Computed values

## Cs2Cu3SnF12 [R-3m], (0001) surface, ending in 3 F over 3 Cu, from the bulk band edges
DFT-r2SCAN results
electron affinity: 5.1 eV

## 9R-barium manganese trioxide(10$\bar{1}$1) surface, terminated by Ba over O, from the bulk band edges
DFT-HSE06 results
electron affinity: 2.3 eV

## manganese(II) orthogermanate (Mn$_2$GeO$_4$) [Pbam], (010) surface, terminated by O over Mn, from the bulk band edges
DFT-HSE06 results
electron affinity: 2.9 eV

## hafnium trisulphide (HfS$_3$) [Cmcm], (130) surface, terminated by S over S and HfS, from the bulk band edges
DFT-HSE06 results
electron affinity: 4.5 eV

## MgB$_9$N(01$\bar{1}$2) surface [R$\bar{3}$m], terminated by Mg (out of MgN) over N (out of MgN) and B, from the bulk band edges
DFT-r2SCAN results
electron affinity: 3.0 eV

## NiAg$_2$SrF$_6$(10$\bar{1}$) surface [P2$_1$/c], terminated by F over F, F and Ag, from the bulk band edges
r²SCAN+U results
electron affinity: 3.6 eV

## scheelite-type zirconium(IV) silicate(101) surface, terminated by ZrO over O, from the bulk band edges
DFT-HSE06 results
electron affinity: 1.3 eV

## CaFe2O4 [Pnma], (100) surface, ending in Ca over O, from the bulk band edges
r²SCAN+U results
electron affinity: 2.6 eV

## Ba2Sb3 [P21/c], (10-1) surface, ending in Sb over 4 Sb, from the bulk band edges
DFT-HSE06 results
electron affinity: 3.1 eV

## palladium diphosphide (PdP$_2$) [C2/c], (110) surface, terminated by P over P and Pd, from the bulk band edges
DFT-r2SCAN results
electron affinity: 4.8 eV

## RuNiCa$_2$O$_6$(001) surface [C2/m], terminated by O over Ca, from the bulk band edges
DFT-r2SCAN results
electron affinity: 4.5 eV

## half-Heusler SnPdHf(100) surface, terminated by HfSn over Pd, from the bulk band edges
DFT-r2SCAN results
electron affinity: 3.8 eV